DFT results

According to r²SCAN, the (01-12) surface of BaAl2O(BO3)2 [R32] (ending in B over O) has an outer atoms move out from slab middle (B) of -0.70 Å.
At the r²SCAN level, the (01-12) surface of Ba3CaIr2O9 [P-3m1] (ending in half a plane of O over BaIr) shows an outer atoms move out from slab middle (O) of -0.22 Å.
According to r2SCAN+rVV10, a (0 0 1) slab of barium aluminum selenide (BaAl$_2$Se$_4$) [Cccm] (terminated by half a layer of Ba, with Se beneath) has an outer atoms move out from slab middle (Ba) of -0.54 Å.
According to r2SCAN+rVV10, the (110) surface of Ca3MgTe4 [P4/mmm] (ending in Ca3MgTe4 over Ca3MgTe4) has an outer atoms move out from slab middle (Ca) of -0.05 Å and an outer atoms move out from slab middle (Mg) of -0.43 Å.